DFT results

## the reaction CFCCHC(CF2)O* → CF2CCHCCF* + O* on Al-terminated θ-CuAl2(001)
optB88-vdW//rev-vdW-DF2 results
remark: not checked against measurements
energy of reaction with all species adsorbed separately: -1.22 eV

## amorphous InGaZnO4 cooled from the melt at 3 K/ps, Zn atom (bonded to 4 O; 2.54 Å from the defect) at an O vacancy (charge +2; the missing O was bonded to 1 In, 1 Ga and 2 Zn; nearest metals Ga at 1.9 Å, In at 2.1 Å, Zn at 2.5 Å, Zn at 2.5 Å and In at 3.7 Å)
HSE06 on r²SCAN geometries results
remark: such values missed their lab check; a learned potential made the glass
QCC C_Q for Zn-67: 42.7 MHz

## bare Ru(0001), bis(ethylcyclopentadienyl)ruthenium adsorbed on a full inhibitor layer of ethanol (bound by EtOH → C2H5O* + ½ H2; 5.7 per nm²), 1.57 nm² cell
optB88-vdW//r²SCAN+rVV10 results
remark: not checked against measurements
adsorption energy for molecular (undissociated) adsorption, negative if favorable: -0.86 eV

## gaseous SiH2(py)⁻, doublet, anion of: dihydrido(pyridine)silicon
ωB97X-D3(BJ) results
Hirshfeld partial charge on silicon: -0.20 e
charge from Hirshfeld population analysis on each terminal H bound to the central Si: -0.15 e
Hirshfeld charge on the pyridine ligand: -0.49 e
Hirshfeld spin population ρ_spin(Si): 0.02
Hirshfeld N_α − N_β for each terminal H on the central Si: 0.01
Hirshfeld spin population on the pyridine ligand: 0.97

## H-terminated Si(111) (one H per surface Si atom), etch step (*Si)3Si• + CH3F(g) → (*Si)3SiF + CH3(g) (the dangling bond taking F from CH3F), periodic slab with a lateral area of 1.15 nm²
transition-state theory on RPBE//r²SCAN+rVV10 results
remark: r2SCAN+rVV10 missed its lab check on barriers; semilocal DFT tends to lower or remove radicals' barriers
log10 of the reaction rate per free site in s⁻¹ from the gas phase at 1 Torr and 25 °C: -8.7
log10 of the reaction rate per free site in s⁻¹ from the gas phase at 1 Torr and 250 °C: -3.0
log10 of the reaction rate per free site in s⁻¹ from the gas phase at 1 Torr and 600 °C: 0.2

## an O vacancy near the interface of amorphous Al2O3 on amorphous In3GaZn2O8, 5.2 Å into the amorphous Al2O3 from interface 1, at a site bonded to 4 Al, Fermi level at the VBM of amorphous In3GaZn2O8, against O2 molecules
r2SCAN results
remark: one site in one model; a nearby site is lower; a lower state of another sort isn't counted; a lower structure may be missing; not checked against measurements
defect formation energy E_f for q = +2: 1.60 eV

## MoOCl4* → MoOCl3* + Cl* on Mo(110) already carrying 10.7 × 10¹⁴ O adatoms/cm², simulation cell of 1.12 nm² in the surface plane
harmonic transition-state theory on rev-vdW-DF2 results
remark: this method missed its lab check on clean surfaces' barriers; the layer rearranges into a higher form than its reference, and a lower one may exist; a pose with a barely broken bond is lower; an adsorbed state may be short-lived; it may split as it lands; the layer has a lower arrangement that the search missed; the barrier may be far too high, as the path may not begin at the reactant's lowest pose; a lower path, on which other bonds change too, may exist; may be too fast, as any rise to the separated fragments isn't counted
log10 of the forward rate constant in s⁻¹ at 200 °C: 7.2
log10 of the forward rate constant in s⁻¹ at 300 °C: 8.1
log10 of the forward rate constant in s⁻¹ at 400 °C: 8.7

## amorphous InGaZnO_x (In/Ga/Zn molar ratio 1/1/2), Zn atom (bonded to 5 O; 2.53 Å from the defect) at interstitial H (charge -1; as a hydroxyl; nearest metals Zn at 2.5 Å, In at 2.6 Å, Zn at 2.6 Å, Zn at 2.9 Å and Zn at 3.0 Å)
HSE06 on r²SCAN geometries results
remark: such values missed their lab check; a learned potential made the glass; it may ionize in a larger cell; metals trap two of the electrons, and in HSE06 such forms are almost never as stable as charge +1; includes a lasting rearrangement of the glass; the sign means little, as η is near 1
QCC C_Q for Zn-67: 11.7 MHz

## aqueous equilibrium [CeF5(H2O)2]⁻ + F⁻ ⇌ [CeF6]²⁻ + 2 H2O
ωB97M-V/SMD//B3LYP-D4 with no outer waters results
remark: this method missed its lab check; the method's mean absolute error on like measurements is 8.1 log units
lg K for complex formation at 25 °C: 15.1
standard reaction Gibbs energy at 25 °C: -86.5 kJ mol⁻¹

## gas-phase dissociative ionization e⁻ + BMe(OtBu) → BMe + OtBu⁺ (rearranged) + 2 e⁻
CCSD(T)//ωB97X-D3(BJ) results
remark: not checked against measurements
thermochemical threshold at 0 K: 10.60 eV

## gas-phase dissociation SnMeCl3 → SnMeCl2 + Cl
r²SCAN-D4//ωB97X-D3(BJ) results
remark: not checked against measurements
0 K bond dissociation energy: 3.70 eV

## gadolinium-doped AlN, hexagonal BN-like polymorph with planarity enforced, 33.3% cation-site doping, epitaxially strained to the (0001) plane of the wurtzite phase at +3% biaxial strain, single Al32Gd16N48 SQS
LDA results
remark: not checked against measurements
a-axis lattice constant: 3.427 angstrom
c-axis length: 4.705 angstrom

## Rh(111) (clean surface), surface Rh atom (bonded to 9 Rh, and to Cl and Hf of the adsorbate; 0.1 Å above the adsorbate-free surface's top heavy atom; one of 2 alike) beside the adsorbed product of the step HfCl4 → HfCl3* + Cl*, areal coverage of 1.01 per square nanometer
r²SCAN+rVV10 results
remark: the product may have lower forms
shortest Rh-Rh bond distance: 2.65 angstrom
length of the longest rhodium–rhodium bond: 2.77 angstrom
Rh(surface)-Cl(adsorbate) bond distance: 2.52 angstrom
Rh(surface)-Hf(adsorbate) bond distance: 2.85 angstrom

## gas-phase dissociation SiH3(CH2tBu)⁺ → SiH2(CH2tBu) + H⁺
ωB97M-V//ωB97X-D3(BJ) results
remark: not checked against measurements
dissociation energy D_0: 7.96 eV

## slab model of the orthorhombic Pca21 HfO2 (110) surface (free-standing, 12 cation layers), polar axis [001], no adsorbates
PBEsol on r²SCAN+rVV10 geometries results
remark: not checked against measurements
γ_surf (mean of both faces): 1.7 J/m²
relative energy with the bulk monoclinic (P21/c) phase set to zero: 379.7 meV per cation
bulk energy of the parent phase with respect to monoclinic P21/c bulk: 60.0 meV per cation
size of the vacuum-level shift from one face to the other: 0.01 eV

## amorphous SiO2 with 4.1 OH/nm², reaction Ru(chd)(CO)3 → Ru(chd)(CO)2* + CO (Ru(chd)(CO)3 = tricarbonyl(1,3-cyclohexadiene)ruthenium) at a full inhibitor layer of (dimethylamino)trimethylsilane (bound by SiMe3(NMe2) + H* → SiC3H9* + C2H7N; 2.8 per nm²), less one molecule per cell,, 1.45 nm² periodic slab, gas held at 10 Pa
transition-state theory on optB88-vdW//r²SCAN+rVV10 results
remark: not checked against measurements; a product has no bond to the surface, and might desorb; one patch of a glass that a learned potential made; the slab has a lower form; with estimated vibrations
common logarithm of the rate coefficient for the reverse process (per second) at 250 °C: 11.3
activation energy from the local Arrhenius slope for gaseous product desorption at 250 °C: 0.23 eV
log10 of the desorption rate constant of the gaseous product in s⁻¹ at 250 °C: 11.2

## the aqueous cleavage of the Ge-H bond of GeH(GeH3)2-H (a cluster model of germanium) by HF, 4 further explicit waters, etchant at 1 mol/L, direct path with no adduct
ωB97M-V/C-PCM//B3LYP-D4 results
remark: this method missed its lab check; the change with temperature is unreliable; ωB97M-V's barriers for Ge and SiGe are far above those from measured etch rates
log10 of the Eyring rate constant per bond (s⁻¹) at 80 °C and 1 M etchant: -11.9

## Si on Ti's site in a stack of monoclinic HfO2(010) between TiN(001) electrodes with 3.7 more O per nm², in the electrode's outer plane at interface 1, at a site bonded to 5 N + 1 O, 9.4×10¹³ per cm²
r2SCAN results
remark: one site in one model; only its sign was checked against measurements
change in electron barrier height, ΔΦ_B,n (positive = higher EWF): -0.07 eV

## the reaction Ta((CH3)3CN)(N(CH3)2)2N* → Ta((CH3)3CN)(N(CH3)2)N* + N(CH3)2* on N-terminated ε-TaN(10-11)
rev-vdW-DF2 results
Ta-N separation at the saddle point for the dissociating bond: 3.05 angstrom
TS imaginary mode frequency with a frozen slab (absolute value): 53 cm⁻¹
net Bader charge on the adsorbate in the activated complex: -1.21 e
ZPE correction to E_a,fwd: 0.03 eV

## aqueous cleavage of the In-O bond of [In(OH)3-OSi(OH)3]⁻ (a cluster model of a silicate of In) by acid hydrolysis with H3O⁺, 3 additional explicit water molecules, 1 M etchant, hydrolysis
ωB97M-V/SMD//B3LYP-D4 results
remark: this method missed its lab check; includes the metal's uptake of water; the metal may hold too few waters; forms with a further bridge, which can be much lower, were left out
relative Gibbs energy of the pre-reactive complex (25 °C, separated reactants as zero): -50.0 kJ mol⁻¹
free energy barrier to In–O bond breaking measured from the isolated reactants at 25 °C: -11.1 kJ mol⁻¹
product-complex free energy at 25 °C, referenced to the free reactants: -35.8 kJ mol⁻¹

## gas-phase ion-pair dissociation e⁻ + GaH2Br → GaHBr⁺ + H⁻ + e⁻
PBE0-D3(BJ)//ωB97X-D3(BJ) results
remark: not checked against measurements
thermochemical threshold at 0 K: 9.99 eV

## pristine GaN(10-10), etch step *Ga + *NH2 + HF(g) → *Ga-F + NH3(g) (HF turning NH2 into NH3; once the site has reacted with 2 HF), periodic slab with a lateral area of 0.99 nm²
RPBE//r²SCAN+rVV10 results
remark: not checked against measurements; a better way to the gas may need less
overall activation barrier including desorption (largest uphill energy difference from any state to a later one): 1.61 eV

## gas-phase reaction BBr3(py) → BBr3 + pyridine, py: pyridine
a collision-limit estimate on r²SCAN-D4//PBE0-D3(BJ) results
remark: not checked against measurements
upper-bound log10 k(p→∞) at 200 °C, with k in s⁻¹: 5.9
upper-bound log10 k(p→∞) at 300 °C, with k in s⁻¹: 8.1
upper-bound log10 k(p→∞) at 400 °C, with k in s⁻¹: 9.7

## Si-O acid hydrolysis of Si(OSiH3)2(NH2)-OSiH3 (SiON cluster model) by H3O⁺(aq), 3 extra explicit H2O, [etchant] = 1 M, associative pathway
ωB97M-V/SMD//B3LYP-D4 results
remark: this method missed its lab check
fourth transition-state free energy with respect to infinitely separated reactants (silicon–oxygen bond cleavage, 25 °C): 27.3 kJ mol⁻¹
product-complex free energy at 25 °C, referenced to the free reactants: 13.1 kJ mol⁻¹